We ran DFT-PBEsol on ZrPtNi2Si4 (Pm) (at 8 GPa) and found that its mean density of states in a window of roughly ±0.2 eV centred on E$_{F}$ is 0.357 states/eV per atom.
When In3P2Sb (C2221) is calculated with DFT-r2SCAN (remark: doubtful: it includes the strain energy of another functional's geometry), the total energy with respect to the I$\bar{4}$m2-ordered phase is -10.38 meV per atom.
We ran GFN1-xTB (tight binding) on CoNiSi$_{4}$ (#123) (ε_[100] = -2.25%, uniaxial) and found that its elastic strain energy is 2.695 meV per atom and its uniaxial stress (tension positive) is -2.475 GPa.
When VNbO$_{4}$ (#14) (magnetic ordering: ferromagnetic) is calculated with DFT-PBE, the magnetic moment is 0.33 μ_B/atom.
When zinc-blende cadmium telluride (#216) ((001) in-plane biaxial strain of +1.5%, no out-of-plane cell relaxation) is calculated with DFT-PBEsol, the elastic strain energy is 4.141 meV per atom and the ⟨σ$_{∥}$⟩ (tension positive) is 1.247 GPa.
We ran DFT-PBE on Hf$_{2}$VTaSi$_{4}$ (#47) and found that its cell volume per atom is 16.0 Å^3/atom.
When ordered In$_{0.5}$Al$_{1.5}$O$_{3}$ (#8) is calculated with DFT-PBEsol, the hole conductivity effective mass (directional harmonic mean) is 2.843 mₑ.
We ran PET-OMat-S (machine-learned potential) on HfTi$_{2}$N$_{3}$ (#71) and found that its lowest zone-center optical phonon frequency (negative if imaginary) is 145.7 cm^-1.
When Ca$_{2}$Sc$_{2}$CAs$_{2}$ (#187) (+3.6% strain along the [0001] axis, no transverse cell relaxation) is calculated with DFT-HSE06, the calculated bandgap is 0.00 eV.
When GaAl$_{2}$P$_{2}$As (#44) (under +1.5% shear between [001] and [100]) is calculated with DFT-r2SCAN (remark: without LO-TO splitting), the top zone-centre optical mode is 441 cm^-1.
When CuGaSeTe (#123) is calculated with DFT-r2SCAN, the cell volume per atom is 20.5 Å^3/atom.
When Co$_{2}$Cu (#164) (+2% isotropic strain within the (0001) plane) is calculated with MEAM (force field), the cell volume per atom is 11.6 Å^3/atom.
When Sr2NbSnO6 (P4/mmm) is calculated with DFT-PBE, the formation energy is -2.50 eV/atom.
When In$_{3}$AlGa$_{2}$As$_{6}$ (#157) is calculated with B3LYP, the calculated bandgap is 1.03 eV.
When lanthanum yttrium sulfide (LaYS$_{3}$) (#156) (+1% strain along the [11$\bar{2}$0] axis, no transverse cell relaxation) is calculated with DFT-PBEsol, the avg. NN distance r$_{NN}$ is 2.767 Å, the minimum first-shell distance around Y is 2.672 Å and the maximum first-shell bond length around yttrium is 2.673 Å.
We ran DFT (LDA) on Ti$_{3}$Al$_{5}$ (#47) (ε_[100] = -2%, uniaxial) and found that its mean density of states in a window of roughly ±0.2 eV centred on E$_{F}$ is 0.562 states/eV per atom.